We ran TASK on r2SCAN geometries on SiGe (F-43m) with Sn on 0.926% of the Ge sites (2.2×10²⁰ cm⁻³) (ordered alloy, periodic array of neutral dopants, at the undoped r2SCAN lattice, no spin-orbit coupling) (remark: the same calculation in HSE06 missed its lab check) and found that its computed Δ(E_C − E_V) on doping for the host-like band edges is -0.007 eV. When InP (F-43m) with Si on 1.56% of the In sites (3.1×10²⁰ cm⁻³) (periodic array of neutral dopants, at the undoped r2SCAN+rVV10 lattice, no spin-orbit coupling) is calculated with r2SCAN meta-GGA (remark: the same calculation in HSE06 missed its lab check), the computed Δ(E_C − E_V) on doping for the host-like band edges is -0.052 eV. When bismuth-doped Si₃Ge (P-4m2) containing 7.5×10²⁰ cm⁻³ of substitutional Bi_Si (2.08% of that sublattice) (ordered alloy, periodic array of neutral dopants, site beside 2 Si and 2 Ge, at the undoped r2SCAN lattice, site symmetry mm2, no spin-orbit coupling) is calculated with LAK on r2SCAN geometries (remark: the same calculation in HSE06 missed its lab check; another form is close in energy, and other methods may prefer it), the computed Δ(E_C − E_V) on doping for the host-like band edges is -0.013 eV. We ran r2SCAN meta-GGA on InGaZnO₄ (space group R3m) with 6.25% Nb substitution on the Ga sublattice (7.7×10²⁰ cm⁻³) (crystal with separate Ga and Zn layers, neutral dopants in a periodic supercell, undoped r2SCAN lattice parameters, C_s site symmetry, without SOC) (remark: the same calculation in HSE06 missed its lab check; another form is close in energy, and other methods may prefer it) and found that its computed Δ(E_C − E_V) on doping for the host-like band edges is 0.054 eV. When Tl-substituted Ge (Fd-3m, dopant site fraction 3.12%, dopant density 1.4×10²¹ cm⁻³) (periodic charge-neutral doping, pristine r2SCAN lattice constants, SOC not included, using the L-valley conduction band edge) is calculated with HSE06 on r2SCAN geometries (remark: this method missed its lab check; the band edge that is followed isn't the host's outermost in this method), the computed Δ(E_C − E_V) on doping for the host-like band edges is -0.182 eV. When the F-43m phase of SiGe with In-for-Si substitution at 6.25% of the Si positions (doping level 1.5×10²¹ cm⁻³) (ordered alloy phase, periodic dopants in the neutral charge state, undoped r2SCAN lattice vectors, spin-orbit effects omitted) is calculated with r2SCAN meta-GGA (remark: the same calculation in HSE06 missed its lab check), the computed Δ(E_C − E_V) on doping for the host-like band edges is -0.161 eV. When bulk GaN (P63mc) in which oxygen occupies 2.78% of the nitrogen positions (impurity density 1.2×10²¹ cm⁻³) (periodic dopants in charge state q = 0, undoped lattice parameters from r2SCAN, w/o SOC) is calculated with TASK on r2SCAN geometries (remark: the same calculation in HSE06 missed its lab check), the computed Δ(E_C − E_V) on doping for the host-like band edges is -0.151 eV. When the 4H polytype of SiC (P6₃mc) with aluminum substituted for 2.78% of its silicon atoms (1.3×10²¹ dopants per cm³) (periodic supercell, dopant charge state q = 0, h site next to 4 C, undoped r2SCAN cell parameters, site point group 3m, SOC not included) is calculated with LAK on r2SCAN geometries (remark: the same calculation in HSE06 missed its lab check; another form is close in energy, and other methods may prefer it), the computed Δ(E_C − E_V) on doping for the host-like band edges is -0.043 eV.